At the DD-RSH-CAM with spin-orbit coupling level, MgHfO3 (R-3) shows an offset of the lowest direct gap above the band gap calculated with DD-RSH-CAM of 0.00 eV.